Computed values

Formula, Symmetry, Case, Functional, Result
Al2MgN4Sn, Pc, -, r2SCAN+rVV10, shear modulus G 95 GPa; tensile modulus 242 GPa
CrO6Te, P2_1, -, r2SCAN+rVV10, enthalpy of formation -1.32 eV/atom
Mn2Rh2Sb, P4/nmm, (001) surface, RPBE, ΔE_O (RPBE) 1.05 eV; CO adsorption energy (RPBE) -0.51 eV; RPBE-calculated ΔE_ads(O) − ΔE_ads(CO) 1.57 eV
CaPbTe2, R-3m, -, r2SCAN+rVV10, enthalpy of formation -1.18 eV/atom
Bi2F24O8SnZn13, P2/m, -, r2SCAN+rVV10, enthalpy of formation -2.28 eV/atom
CaO8V3, C2/m, (101) face, r2SCAN, specific surface energy 0.48 J m-2
Co5MnPt4, C2, (001) face, r2SCAN, specific surface energy 1.60 J m-2
Nb5Os2W, R-3m, (11-20) face, r2SCAN, specific surface energy 2.86 J m-2
Be15PtSe16, C2/m, -, r2SCANh, calculated electronic band gap 1.13 eV
Zr2Si3S, Cmcm, -, r2SCAN, shear modulus G 97 GPa; tensile modulus 234 GPa
hafnium germanate, P1, -, r2SCAN, theoretical density 8.40 g/cm3; signed distance to the hull of all other phases (positive above) 39 meV/atom; energy of cohesion 6.39 eV/atom
Sr7O(AsO4)4, R-3m, -, r2SCAN, net magnetic moment μ 0.00 μB/atom